crystal, symmetry, system, method, remark, result
CuAgAl₂Se₂Te₂, P1, -, LDA, -, formation energy referenced to the Cc phases of CuAlSeTe and AgAlSeTe 5.322 meV/atom; hole conductivity effective mass (directional harmonic mean) 0.261 m0
CsLiTeCl6, P312, at 8 GPa, r2SCAN, -, a-axis length 6.449 Å; unit-cell edge length c 6.151 Å; calculated density 3.599 g cm⁻³; average nearest-neighbour interatomic distance 2.500 Å; minimum first-shell coordination distance d_min of Cs 3.116 Å; first-shell Cs bond distance (max.) 3.116 Å
CsAgOsO₄, I4̄, -, PBEsol, -, Debye temperature from elastic constants 116.6 K
AgAuBr₃Cl, Cc, -, r2SCAN+D3(BJ), -, mean nearest-neighbour (NN) separation for chlorine 2.333 Å; mean nearest-neighbour (NN) separation for bromine 2.451 Å
Sc2ZrN3, Immm, -0.5% uniaxial strain along [010], HSE06, without LO-TO splitting, top zone-centre optical mode 562 cm-1
MgScInAl, Pmmm, -, AM05, -, formation enthalpy -0.36 eV per atom
Fr₂AgBiBr₅Cl, I4mm, -, r2SCAN+D3(BJ)-ATM, doubtful, hole conductivity effective mass (directional harmonic mean) 0.391 m0
TiNiAl₂, Cmcm, -, r2SCAN, -, volume per atom 14.3 Å3/atom
Ca3Mg3N4, C2, -, LDA, -, volume per atom 14.7 Å3/atom
Sn₃Si₇, I4̄m2, -, MACE-MPA-0 (machine-learned potential), -, lowest optical phonon frequency at Γ (imaginary shown as negative) 34.78 cm-1
AuAg, R3̄m, -, PBEsol, -, incompressibility 148 GPa
Zr₂PdAu₃, P4mm, -, r2SCAN, -, mean density of states in a window of roughly ±0.2 eV centred on E_F 0.384 states/eV per atom